Calculated properties

Crystal; Space group; Case; measured; Theory; Remark; Result
ordered GaSb0.8P0.2; I-4; temperature: 300; -; DFT-r2SCAN; -; lattice thermal conductivity along c at 300 K by the Boltzmann equation in r2SCAN 18.30 W/(m K)
cobalt(III) oxide hydroxide; Pnma; -; -; r2SCAN+U, harmonic; -; "lowest optical phonon at Γ (negative if imaginary) by r2SCAN+U 108 cm⁻¹; highest phonon at Γ without the LO shift by r2SCAN+U 1648 cm⁻¹; lowest phonon among the waves that double the cell (negative if imaginary) by r2SCAN+U 86 cm⁻¹; most imaginary phonon (negative, or 0 if there is none) by r2SCAN+U 0 cm⁻¹; top of the phonon spectrum by r2SCAN+U 2072 cm⁻¹; mean phonon frequency by r2SCAN+U 699 cm⁻¹"
Hf3CN (01-15) surface; R3m; -; -; DFT-r2SCAN; -; surface energy 1.82 J/m²
MgFe2PdO6; R3; -; -; r2SCAN+U; -; "largest atomic moment 3.92 μB; lead of parallel spins over the best other order -19 meV per magnetic atom"
Li2Ti3O6; I4_1/amd; partner: Al(001), face: (0 0 1); -; DFT-r2SCAN; -; "work of adhesion to Al(001) by r2SCAN 0.66 J/m²; wetting ratio with Al(001) by r2SCAN 0.31; energy of the interface with Al(001) by r2SCAN 1.31 J/m²"
calcium metagermanate wollastonite; -; -; -; r2SCANh; -; "electronic permittivity 2.85; lowest optical vibration at Γ 64 cm⁻¹; highest vibration at Γ, with the longitudinal shift 977 cm⁻¹"
Mn3Te; P-1; -; -; DFT-r2SCAN; -; bulk modulus 48 GPa
LiCa2SbO; P4/mmm; -; -; DFT-HSE06; -; calculated band gap 0.95 eV
LuSbPo3; Pnma; -; -; r2SCAN+rVV10; -; "shear modulus 12 GPa; Young's modulus 30 GPa"
Sc2O2Se; P-3m1; -; -; a fit to the RPA's screening (on r2SCAN's bands); -; inverse range of the screening 1.40 Å⁻¹
HfSn3O8; Immm; -; -; DFT-r2SCAN; -; volume 12.2 Å³ per atom
HfMo; Pm-3m; -; -; DFT-r2SCAN; -; volume 18.1 Å³ per atom
Zn3TeSe2; Cc; -; -; DFT-HSE06; -; calculated least direct gap 2.27 eV
Li2PdSi; P6_3/mmc; -; -; DFT-r2SCAN; -; energy of formation -0.42 eV per atom
Ru2TiGe; P6_3/mmc; -; -; r2SCAN+rVV10; -; net moment 0.00 μB per atom
HgIn; P4/mmm; -; -; r2SCAN+rVV10; -; net moment 0.00 μB per atom
wadeite-type Tl2TiSi3O9 (11-23) surface; -; -; -; DFT-r2SCAN; perhaps lowered by a distortion; surface energy 1.02 J/m²
Cu2HgTiSe4; I-42m; temperature: 600, bands: hse06, carriers: holes, doping: 19; -; AMSET without the carriers' screening of phonons (r2SCAN's bands fitted to HSE06's, with spin-orbit coupling); -; "mobility of holes at 600 K by AMSET 9 cm²/(V s); mobility of holes at 600 K by AMSET along the second-best axis 12 cm²/(V s); share of polar phonons in the pure crystal's scattering of holes at 600 K 95 %; rate at which polar phonons scatter holes in the pure crystal at 600 K 152.7 per ps; mobility with 10¹⁹ holes per cm³ at 600 K by AMSET 8 cm²/(V s); conductivity with 10¹⁹ holes per cm³ at 600 K by AMSET 13 S/cm"
HfTiCoCu; F-43m; -; -; DFT-r2SCAN; -; net moment 0.02 μB per atom
ordered GeSe0.5S0.5; P2_1/m; carriers: electrons; -; HSE06 with spin-orbit coupling where it matters, over all directions; -; mean electron mass 0.37 electron masses
CaLaAgSeS2; R3m; -; -; DFT-r2SCAN; -; "density 4.54 g/cm³; energy above competing phases 73 meV/atom; cohesive energy 4.69 eV/atom"
Cd5Se4S; P3m1; -; -; Boltzmann equation in r2SCAN+rVV10; -; "ratio of the best direction's lattice thermal conductivity to the worst's at 300 K by the Boltzmann equation in r2SCAN 1.25; lattice thermal conductivity in its worst direction at 300 K by the Boltzmann equation in r2SCAN 3.84 W/(m K); mean width of the phonons, as a share of their frequency, at 300 K by the Boltzmann equation in r2SCAN 2.37 %; mean lattice thermal conductivity at 300 K by the Boltzmann equation in r2SCAN 4.47 W/(m K)"
rock-salt caesium hydride; Fm-3m; -; refractive index 1.28 (at 589 nm); an independent-particle absorption spectrum (r2SCAN, shifted to HSE06's gap); -; "calculated height of the onset of absorption above the band gap 0.00 eV; birefringence at 589 nm 0.000; refractive index at 589 nm 1.74"
Zr2N; P4_2/mnm; -; -; DFT-r2SCAN; -; "shear modulus 71.4 GPa; Young's modulus 190 GPa"